DFT results

Calculations on TaC(100) (Fm-3m) on C(0001) (P63/mmc) with r2SCAN+rVV10 yield a work of separation of 0.52 J/m², a shortest distance across of 3.24 Å and a contact potential of -0.68 eV. Calculations on C(0001) (P63/mmc) on WN(0001) (P-6m2) with r2SCAN+rVV10 yield a work of separation of 0.62 J/m², a shortest distance across of 3.08 Å and a contact potential of -2.81 eV. With r2SCAN+rVV10, we obtain for La(100) (Fm-3m) on ScSe(100) (Fm-3m) a work of separation of 1.35 J/m², a shortest distance across of 2.97 Å and a contact potential of -0.30 eV. With r2SCAN+rVV10, we obtain for F-43m InSb(110) on P4/nmm Bi2OS2(001) a work of separation of 0.28 J/m², a shortest distance across of 3.48 Å and an interface dipole of -0.10 eV. With r2SCAN+rVV10, we obtain for LaZn(110) (Pm-3m) on CaGeN2(110) (I-42d) (remark: this method failed a lab check: work of separation) a work of separation of 2.11 J/m². Calculations on Pnma GeS(100) on P42/mnm MgF2(101) with r2SCAN+rVV10 yield a work of separation of 0.28 J/m², a shortest distance across of 2.84 Å and an interface dipole of 0.00 eV. Calculations on P-1 Mg2V2O7(01-1) on P63/mmc TlInS2(0001) with r2SCAN+rVV10 yield a work of separation of 0.29 J/m², a shortest distance across of 2.77 Å and an interface dipole of 1.20 eV. Calculations on Fm-3m BaS(100) on Fm-3m K2PdCl6(100) with r2SCAN+rVV10 yield a work of separation of 0.27 J/m², a shortest distance across of 2.76 Å and an interface dipole of -0.41 eV. With r2SCAN+rVV10, we obtain for GaN(110) (F-43m) on Ba2ZnAs2(010) (Ibam) a work of separation of 0.98 J/m², a shortest distance across of 2.37 Å and an interface dipole of 1.82 eV. Calculations on a Cu3Au(111) coating on Mo2N(101) with r2SCAN+rVV10 yield a work of separation of 2.78 J/m², a work of adhesion (at most twice the metal's surface energy) of 2.78 J/m², a contact angle of 45 degrees and a spacing of 1.72 Å. Calculations on PrCd(111) (Pm-3m) on TiO2(101) (P42/mnm) with r2SCAN+rVV10 (remark: this method failed a lab check: work of separation) yield a work of separation of 1.87 J/m². With r2SCAN+rVV10, we obtain for MgGeAs2(001) (I-42d) on Cu2CdGeTe4(001) (I-42m) a work of separation of 0.66 J/m², a shortest distance across of 2.39 Å and an interface dipole of 0.30 eV. Calculations on In2Si2O7(010) (C2/m) on HgCdTe2(100) (P-4m2) [zincblende (110)] with r2SCAN+rVV10 yield a work of separation of 1.10 J/m², a shortest distance across of 2.21 Å and an interface dipole of -0.20 eV. Calculations on HfO2(100) (Pca21) on ZrO2(001) (P42/nmc) with r2SCAN+rVV10 yield a work of separation of 3.52 J/m², a shortest distance across of 2.13 Å and an interface dipole of 0.16 eV. With r2SCAN+rVV10, we obtain for NbIr3(100) (Pm-3m) on NiB(110) (Cmcm) a work of separation of 4.23 J/m², a shortest distance across of 2.12 Å and a contact potential of 0.14 eV. Calculations on NbP(101) (I41md) on InP(110) (F-43m) with r2SCAN+rVV10 (remark: this method failed a lab check: work of separation) yield a work of separation of 1.70 J/m². Calculations on CdS(110) (F-43m) on AlInP2(112) (P-4m2) [zincblende (110)], fit 2 with r2SCAN+rVV10 yield a work of separation of 1.62 J/m², a shortest distance across of 2.30 Å and an interface dipole of 0.03 eV. With r2SCAN+rVV10, we obtain for LuN(100) (Fm-3m) on HfO2(001) (P42/nmc) a work of separation of 1.71 J/m², a shortest distance across of 2.14 Å and an interface dipole of -2.61 eV. With r2SCAN+rVV10, we obtain for Zr2Si(001) (I4/mcm) on Nb(100) (Im-3m) a work of separation of 4.79 J/m², a shortest distance across of 2.64 Å and a contact potential of 1.18 eV. With r2SCAN+rVV10, we obtain for ScSi(010) (Cmcm) on CuAlTe2(110) (I-42d) (remark: this method failed a lab check: work of separation) a work of separation of 1.14 J/m². With r2SCAN+rVV10, we obtain for MoO2(010) (P21/c) on MoTe2(0001) (P63/mmc) (remark: this method failed a lab check: work of separation) a work of separation of 0.29 J/m². Calculations on Ta2C(0001) (P-3m1) on Mo2GaC(0001) (P63/mmc) with r2SCAN+rVV10 yield a work of separation of 6.85 J/m², a shortest distance across of 2.91 Å and a contact potential of 0.30 eV. With r2SCAN+rVV10, we obtain for a Tl(0001) coating on NbB(111) a work of separation of 1.64 J/m², a work of adhesion (at most twice the metal's surface energy) of 0.94 J/m², a contact angle of 0 degrees and a spacing of 2.33 Å. Calculations on R3m InSe(0001) on I-42d MgSiAs2(100) with r2SCAN+rVV10 yield a work of separation of 0.31 J/m², a shortest distance across of 2.74 Å and an interface dipole of -0.16 eV.